Calculated properties

[DD-PBE0 on HSE06 geometries] α-Al2O3, Ca-C pair (CaAl–CAl), charge -3, spin 1/2, about C1 symmetry, nucleus: Al with 6 O at 1.81 to 2.04 Å, 2.78 Å from the atom with the most spin (remark: the isotropic part lacks core polarization): isotropic ²⁷Al hyperfine coupling a = 38.2 MHz, axial ²⁷Al hyperfine coupling b (A∥ = a + 2b) = 2.85 MHz
[PBEsol on HSE06 geometries] AlN (aluminum nitride), Ni substitutional on Al (NiAl), charge -2, spin 1/2, about Cs symmetry, nucleus: Al with 4 N at 1.82 to 1.91 Å, 3.17 Å from the atom with the most spin (remark: the isotropic part lacks core polarization): isotropic ²⁷Al hyperfine coupling a = 4.12 MHz, axial ²⁷Al hyperfine coupling b (A∥ = a + 2b) = 0.65 MHz